DFT results

compound, system, functional, remark, result
rutile GeO2, "O-site N (N_{O}), μ_tot(q = +2) = 1 μB, μ_tot(q = +1) = 0 μB, q = +2 in a metastable atomic configuration", HISS, one charge is never the lowest (negative U); this method missed its lab check, (+1/+2) defect level above the top of the valence band 1.34 eV; (+1/+2) defect level below the bottom of the conduction band 3.70 eV
4H-SiC, "C vacancy neighboring C-site O (V_{C}–O_{C}), h and k C sites, moment 0 μB for q = 0 and 1 μB for q = -1, metastable structure for q = 0", HSE06, "such barriers missed their lab check, and real ones can be far lower", "classical barrier to electron trapping by the defect in charge state 0, from configuration-coordinate curves 0.02 eV; Marcus barrier for conduction-band electron capture by the 0 charge state 0.02 eV"
cleavage of CH3CH2CH2CH3* into CH3CH2CH2CH2* and H* on the Al/Cu-terminated (101) surface of θ-phase CuAl2, -, optB88-vdW//rev-vdW-DF2, the same calculation in rev-vdW-DF2 missed its lab check, "ETS − EIS, with the adsorbed reactant as initial state 1.65 eV; energy of the activated complex relative to the reactant in the gas phase 1.22 eV"
zinc-blende AlAs, "H interstitial neighboring Al-site Be (H_{i}–Be_{Al}), charge 0, atom: As with 1 Be at 2.23 Å and 3 Al at 2.46 Å, 2.2 Å from the defect", r2SCAN ΔSCF, such values missed their lab check; one k-point can split like atoms by about 0.3 eV, As 3d XPS chemical shift relative to the defect-free host -0.13 eV; As 3d initial-state CLS vs. defect-free bulk -0.15 eV; core-hole screening component of the arsenic 3d XPS chemical shift vs. the defect-free crystal 0.02 eV
the reaction cyclo[C(CH2CH3)CH2CH2CH2CH]* → cyclo[C(CH2CH3)CH2CH2CHCH]* + H* on Rh(100), -, optB88-vdW//rev-vdW-DF2, not checked against measurements, ΔEr (each adsorbed species calculated separately) -0.34 eV
a-InGaO (In:Ga = 3:1), "Ga atom (bonded to 4 O; to 6 O without the defect; 2.49 Å from the defect) at an O vacancy holding one H (charge +1; as H on metal; the missing O was bonded to 3 In and 1 Ga; nearest metals In at 2.0 Å, In at 2.4 Å, Ga at 2.5 Å, In at 2.6 Å and In at 2.8 Å)", LAK on r2SCAN geometries, such values missed their lab check; a learned potential made the glass; includes a lasting rearrangement of the glass, ⁷¹Ga quadrupole coupling constant (C_Q) 27.7 MHz
amorphous In-Ga-Zn oxide (In:Ga:Zn = 2:3:1), "O atom (bonded to 1 In and 2 Ga at 1.88 to 2.19 Å), defect-free, quenched sample 4", HSE06 on r2SCAN geometries, such values missed their lab check; a learned potential made the glass, electric quadrupole coupling constant C_Q of the O-17 nucleus 6.35 MHz
substitutional Zn–V_Ru pair diffusion along the Σ3 (112)[1-10] symmetric tilt grain boundary in CsCl-type RuAl, -, RPBE, not checked against measurements; a path might leave an antisite behind, "migration activation energy Ea,m parallel to [11-1] 2.93 eV; lowest-direction migration energy relative to bulk 0.11 eV; migration barrier in the easiest direction minus the bulk's, plus the segregation energy -0.54 eV"
a-InZnO (In:Zn = 2:1), "O atom (bonded to 3 In at 2.10 to 2.18 Å), quenched, defect-free, sample ID 8", r2SCAN, such values missed their lab check; a learned potential made the glass, electric quadrupole coupling constant C_Q of the O-17 nucleus 4.35 MHz; ηQ 0.23
amorphous InGaZnO4 with 6.9 OH/nm², "band of the bend of OH bonded to Ga and In (the 2nd highest in wavenumber of 3 such; one mode per cell) at the reacting site before the step O-H* + AlMe3 → O-AlMe2* + CH4, cell covering 1.2 square nanometres", rev-vdW-DF2, "such values missed their lab check in r2SCAN+rVV10; one small patch, and a learned potential made the glass", harm. freq. 919 cm⁻¹
"Ge(111), with one H on each top Ge atom", "etch step (*Ge)SiCl3 + HF(g) → *GeH + SiCl3F(g) (HF breaking the last Si-Ge back bond), 1.25 nm² cell", r2SCAN+rVV10, "its k-points omit Γ, so the gap may be too wide", "slab LUMO energy vs. vacuum after reaction, with any gas-phase product removed -3.20 eV"
gas-phase protolysis Sc(MeCp)3 + CH3OH → Sc(CH3O)(MeCp)2 + MeCpH, MeCpH: 1-methylcyclopentadiene, transition-state theory with Eckart tunneling on r2SCAN-D4//ωB97X-D3(BJ), "the same calculation in ωB97M-V missed its lab check on rates; overstated, as the saddle lies below the reactants", common logarithm of the high-pressure limiting rate coefficient in cm³ molecule⁻¹ s⁻¹ at 100 °C -9.5; common logarithm of the high-pressure limiting rate coefficient in cm³ molecule⁻¹ s⁻¹ at 200 °C -10.2; common logarithm of the high-pressure limiting rate coefficient in cm³ molecule⁻¹ s⁻¹ at 300 °C -10.9; common logarithm of the high-pressure limiting rate coefficient in cm³ molecule⁻¹ s⁻¹ at 400 °C -11.4